r²SCAN gives Cu13Cd2Sn3 (I-4m2) an elastic shear modulus of 48 GPa and an elastic modulus (E) of 126 GPa.
r²SCAN+U predicts that Pt2TiO6 (P42/mnm) has an elastic shear modulus of 85 GPa and an elastic modulus (E) of 229 GPa.
r²SCAN gives Ni3Zn4Ge4 (P-43m) an elastic shear modulus of 33.9 GPa and an elastic modulus (E) of 92.1 GPa.
r²SCAN predicts that FeCa$_6$N$_5$ (Pbcm, #57) has an elastic shear modulus of 39 GPa and an elastic modulus (E) of 100 GPa.
r²SCAN+rVV10 gives PdTe$_2$Cl$_6$ (P-1, #2) an elastic shear modulus of 7 GPa and an elastic modulus (E) of 19 GPa.
r²SCAN+rVV10 predicts that PdAu2SiSe4 (Ibam) has an elastic shear modulus of 12 GPa and an elastic modulus (E) of 31 GPa.
r²SCAN gives Ta$_2$CaO$_6$ (P-31m, #162) an elastic shear modulus of 55 GPa and an elastic modulus (E) of 143 GPa.
Measurements on VB2 (P6/mmm) find a Young's modulus of 510 GPa. r²SCAN gives VB$_2$ (I4$_1$/amd, #141) an elastic shear modulus of 241 GPa and an elastic modulus (E) of 570 GPa.
GGA-PBEsol predicts that SnRu$_4$Sc$_3$ (Im-3m, #229) has an elastic shear modulus of 76 GPa and an elastic modulus (E) of 199 GPa.
GGA-PBEsol predicts that Ga$_3$RhRu$_3$Nb (R-3m, #166) has an elastic shear modulus of 95 GPa and an elastic modulus (E) of 252 GPa.
r²SCAN predicts that Bi$_2$BaO (P-3m1, #164) has an elastic shear modulus of 11 GPa and an elastic modulus (E) of 29 GPa.
r²SCAN+rVV10 predicts that Sr$_8$As$_5$Br (I-4, #82) has an elastic shear modulus of 25 GPa and an elastic modulus (E) of 61 GPa.
r²SCAN predicts that MoScC$_2$ (P6$_3$/mmc, #194) has an elastic shear modulus of 95 GPa and an elastic modulus (E) of 252 GPa.
r²SCAN predicts that CaGeSeO6 (P-6c2) has an elastic shear modulus of 61 GPa and an elastic modulus (E) of 158 GPa.
r²SCAN gives pyrochlore Ti$_2$Gd$_2$O$_7$ an elastic shear modulus of 107 GPa and an elastic modulus (E) of 273 GPa.
r²SCAN gives CaIrSi3 (I4mm) an elastic shear modulus of 47 GPa and an elastic modulus (E) of 125 GPa.
r²SCAN gives Zn$_3$Pt (Pm-3m, #221) an elastic shear modulus of 46 GPa and an elastic modulus (E) of 124 GPa.
r²SCAN+rVV10 gives Ag$_3$PS$_4$ (Cm, #8) an elastic shear modulus of 14 GPa and an elastic modulus (E) of 37 GPa.
GGA-PBEsol gives GaAu (Pnma, #62) an elastic shear modulus of 27 GPa and an elastic modulus (E) of 74 GPa.
r²SCAN+rVV10 predicts that In$_7$Ni$_9$Se$_4$ (R-3m, #166) has an elastic shear modulus of 43 GPa and an elastic modulus (E) of 113 GPa.
r²SCAN+rVV10 gives Be$_4$MgSe$_5$ (P2$_1$, #4) an elastic shear modulus of 42 GPa and an elastic modulus (E) of 105 GPa.
r²SCAN predicts that CuHoAsO (P4/nmm, #129) has an elastic shear modulus of 36 GPa and an elastic modulus (E) of 94 GPa.
r²SCAN+rVV10 gives GaPSe$_2$S$_2$ (C2, #5) an elastic shear modulus of 18 GPa and an elastic modulus (E) of 45 GPa.
r²SCAN+rVV10 gives CuAsTeSe (C2/m) an elastic shear modulus of 19 GPa and an elastic modulus (E) of 48 GPa.